Simulation summary

crystal	case	method	remark	result
hydrogen interstitial in low-density a-InGaZnO4 with a density of 5.53 g cm⁻³	simulation cell of 168 atoms, sample ID 4	DFT (r2SCAN)	a learned potential made the glass; the activation energy is too high, to judge by measurements; corrected for the glass's own relaxation	long-range diffusion barrier relative to the most stable site, q = +1 1.39 eV
gas-phase ion-pair formation e⁻ + SnHMe3 → SnMe3⁺ + H⁻ + e⁻	-	r2SCAN-D4//ωB97X-D3(BJ)	not checked against measurements	thermochemical reaction threshold ΔE(0 K) 8.84 eV
a-TiO2 slab with 4.1 surface OH per nm²	reaction O-[C5H13O2Si]* + HfCl4 → O-HfCl3* + [C5H13O2Si]Cl* at a full inhibitor layer of trimethoxy(propyl)silane (bound by Si(nPr)(OMe)3 + H* → SiC5H13O2* + CH4O; 2.0 per nm²), less one molecule per cell,, 1.46 nm² supercell, gas pressure 10 Pa	transition-state theory on optB88-vdW//r2SCAN+rVV10	not checked against measurements; one patch of a glass that a learned potential made; other bonds change too; the product can fall back, so it assumes a further step that takes 1 s; with estimated vibrations	log₁₀ of the net reaction rate per surface site (s⁻¹) at 150 °C, side reactions ignored -13.4; log₁₀ of the net reaction rate per surface site (s⁻¹) at 250 °C, side reactions ignored -10.8; log₁₀ of the net reaction rate per surface site (s⁻¹) at 350 °C, side reactions ignored -9.1
amorphous Al2O3 with 7.2 OH per nm²	reaction Ru(tmm)(CO)3 → Ru(tmm)(CO)2* + CO (Ru(tmm)(CO)3 = tricarbonyl(trimethylenemethane)ruthenium) at a full inhibitor layer of acetylacetone (enol) (bound by Hacac + OH* → C5H7O2* + H2O; 3.6 per nm²), less one molecule per cell,, 1.11 nm² cell	rev-vdW-DF2//r2SCAN+rVV10	not checked against measurements; one patch of a glass that a learned potential made; the slab has a lower form	reaction energy from the separated reactants to the adsorbed products 1.75 eV; overall reaction energy, separated reactants to separated products 1.76 eV
a-SiO2 slab with 4.1 surface OH per nm²	reaction [C2H3O2]* + TiCl4 → Cl* + [C2H3O2]TiCl3 at a full inhibitor layer of acetic acid (bound by AcOH + OH* → C2H3O2* + H2O; 3.4 per nm²), less one molecule per cell,, simulation cell cross-section 1.45 nm²	rev-vdW-DF2//r2SCAN+rVV10	not checked against measurements; one patch of a glass that a learned potential made; the slab has a lower form	reaction energy from the separated reactants to the adsorbed products -0.46 eV; overall reaction energy, separated reactants to separated products 0.29 eV
tetragonal ZrO2 in P42/nmc with Y at 6.25% of the cation sites, compensating O vacancies at 1.56% and non-compensating O vacancies at 1.56% of the O sites	fully relaxed, single Zr30Y2O62 SQS	HSE06 on r2SCAN+rVV10 geometries	the same calculation in r2SCAN+rVV10 missed its lab check	energy difference from the polar Pca2_1 phase, E − E(Pca2_1) -3.1 meV per formula unit
the transition state of the gas-phase reaction MoO2Br2 + Si(OOH)(OSiH3)3 → MoO(OOSi(OSiH3)3)(OH)Br2	singlet path; second reactant: a molecular model of a hydroperoxide; surface modeled: silica	ωB97X-D3(BJ)	another of the model's groups binds in the highest saddle, which may lie too low	magnitude of ν_imag 1272 cm⁻¹; additional inter-reactant Mo–O bond distance 2.32 Å; Mo-O Mayer bond order (extra bond between the reactants) 0.20; sum of Hirshfeld charges on the atoms of the first reactant 0.06 e
an isolated pair of neutral Na and Kr atoms	lowest electronic state found, classical scattering by the repulsive part of the potential, by centre-of-mass energy	scalar-relativistic LDA	not checked against measurements	momentum-transfer cross section at 100 eV 3.30 Å²; momentum-transfer cross section at 300 eV 1.83 Å²; momentum-transfer cross section at 1000 eV 0.901 Å²; momentum-transfer cross section at 3000 eV 0.406 Å²
Rb + Y system (two neutral atoms in free space)	lowest-energy state found, separate α and β spatial orbitals	scalar-relativistic r2SCAN	-	S² expectation value at an internuclear distance of 1.3 Å 1.01; S² expectation value at an internuclear distance of 1.4 Å 1.01; S² expectation value at an internuclear distance of 1.5 Å 1.01; S² expectation value at an internuclear distance of 1.6 Å 2.14; S² expectation value at an internuclear distance of 1.8 Å 2.01; S² expectation value at an internuclear distance of 2 Å 2.04
the gas-phase dissociation AlMe(SiMe3) → AlMe + SiMe3	-	PBE0-D3(BJ)//ωB97X-D3(BJ)	not checked against measurements	bond strength (BDE, 0 K) 1.53 eV
wurtzite Al0.75Sc0.25N with silicon substituted on 6.25% of cation sites and a compensating cation-vacancy concentration of 2.08% of cation sites	(0001) film, +2% biaxial strain, one Al32Sc12Si3N48 SQS, single-domain	DFT (r2SCAN)	not checked against measurements	piezoelectric constant e33 2.73 C/m2; piezoelectric constant e31 -0.47 C/m2; piezoelectric constant e15 -0.12 C/m2; e31,f piezoelectric coefficient of a substrate-clamped film -2.03 C/m2
N(CH3)2 ligand detachment from Ti(N(CH3)2)(NH2)* to give Ti(NH2)* and N(CH3)2* on the N/Ti termination of TiN(100)	-	RPBE//rev-vdW-DF2	this method puts whole depositions too far uphill	energy of reaction with all species adsorbed separately 1.53 eV
an isolated pair of neutral Rb and Os atoms	lowest electronic state found, classical scattering by the repulsive part of the potential, by centre-of-mass energy	scalar-relativistic ωB97M-V	not checked against measurements	momentum-transfer cross section at 100 eV 5.00 Å²; momentum-transfer cross section at 300 eV 3.26 Å²; momentum-transfer cross section at 1000 eV 1.86 Å²; momentum-transfer cross section at 3000 eV 1.03 Å²
amorphous indium gallium zinc oxide with an atomic ratio of In:Ga:Zn = 3:1:2	In atom (bonded to 6 O; 2.88 Å from the defect) at interstitial H (charge -1; as a hydroxyl; nearest metals Zn at 2.3 Å, Zn at 2.5 Å, In at 2.6 Å, In at 2.6 Å and In at 2.9 Å)	LAK on r2SCAN geometries	such values missed their lab check, which had only other elements; a learned potential made the glass; it may ionize in a larger cell; metals trap two of the electrons, and in HSE06 such forms are almost never as stable as charge +1; the sign means little, as η is near 1	C_Q(¹¹⁵In) -282 MHz
the gas-phase dissociative electron attachment e⁻ + CF3CHO → CF3CO + H⁻	parent molecule: trifluoroacetaldehyde	ωB97M-V//ωB97X-D3(BJ)	not checked against measurements	thermochemical reaction threshold ΔE(0 K) 3.13 eV
hydroxyl-covered monoclinic HfO2(-111) with OH densities of 2.3 nm⁻² (terminal) and 2.3 nm⁻² (bridging)	surface O atom (bonded to 3 Hf, and to Hf of the adsorbate; 1.3 Å below the adsorbate-free surface's top heavy atom) beside reacted HfI4 (split into HfI3 (on Hf and O) and I (on Hf)), coverage = 0.76/nm2	r2SCAN+rVV10	other products may be lower	smallest bond length d(O–Hf) 2.21 Å; longest O-Hf bond distance 2.41 Å; O(surface)-Hf(adsorbate) bond distance 2.09 Å